Simulation summary

Task: estimate the HSE result for FeRh5Ga4 (110) (P4/mmm, tetragonal) (8.4 Å thick film).
Answer: total magnetic moment per atom 0.5 μB per atom

Task: estimate the r²SCAN result for neutral V_Br in K4H2ClBr (P2/m, monoclinic) (cell size N_atoms = 32).
Answer: average nearest-neighbor outward relaxation at the defect site -0.066 Å and largest displacement of a host atom 0.081 Å

Q: What does r2SCAN+SOC give for the (11-20) surface of MgPb2Sn2S5 (R3m) (4.0 Å film)?
A: The electron affinity χ is 3.2 eV.

Q: What does r2SCAN+rVV10 give for 3R-cuprous aluminate?
A: The calculated max. energy gap near EF is 2.225 eV and the calculated HOMO-LUMO energy gap ΔEHL is 2.225 eV.

Q: What does r²SCAN give for neutral V_Ni (14-fold site) in Ru2CoNi2Al5 (P4mm, tetragonal) (cell size N_atoms = 40)?
A: The average nearest-neighbor outward relaxation at the defect site is -0.010 Å and the largest displacement of a host atom is 0.046 Å.

Task: estimate the LDA result for Re_Mg in orthorhombic magnesium silicon nitride (25% Re substitution) (remark: doubtful: differences from other cells or methods may come from unequal k-meshes, smearings or other settings).
Answer: maximum spin magnetic moment on a single atom 0.022 μB

Q: What does GGA-PBEsol give for Re_Co in Heusler MnCo2Si (Fm-3m, cubic) (1 in every 16 substituted)?
A: The ΔE_sub is 1.0 eV.

Task: estimate the GGA-PBEsol result for neutral V_Sc in CaScCuS2Te (Cmcm, orthorhombic) (36 atoms per supercell, pure elements as reference).
Answer: ΔEf 5.0 eV